First-principles data

- GaGeSe [P-3m1], (0001) surface: r2SCAN+rVV10 ionization energy 5.05 eV